* isolated Nb atom on a suspended pristine 1H-WSe2 monolayer: r2SCAN+rVV10 (remark: this method missed its lab check; a lower state that displaces an atom of the sheet isn't counted) binding energy (at its deepest site, against the free atom, positive if bound) 2.14 eV, energy relative to bulk Nb (at its deepest site) 4.62 eV
* WCp2H2 adsorbed on bare Cu(111), coverage 1.14 per nm², intact: rev-vdW-DF2 (remark: the same calculation in r2SCAN+rVV10 missed its lab check) adsorption energy (negative if bound) -1.08 eV